First-principles data

- NpIClF (space group R3m): r²SCAN+rVV10 neptunium site moment 3.50 μ_B
- RbTlPb2F6 (space group Amm2): r2SCAN electron mass parallel to the a-axis 0.51 m0, electron effective mass along c 0.84 m0, m_e* along b 1.1 m0
- CrAsS (space group P2_13): r2SCAN distance to the convex hull 70 meV/atom, atomization energy per atom 3.71 eV per atom, D_calc 5.01 g/cc
- C13H13FO4S (space group P-1): r²SCAN+rVV10 shifted to the HSE06 gap absorption threshold for vertical transitions at α = 1 μm⁻¹ 4.53 eV, computed optical absorption onset relative to E_g 0.08 eV, absorption threshold for vertical transitions at α = 10 μm⁻¹ 4.79 eV, α_direct at λ = 589 nm 0.00 per μm, η_max of an ideal 0.5 μm thick solar cell (direct transitions only) 0.0 %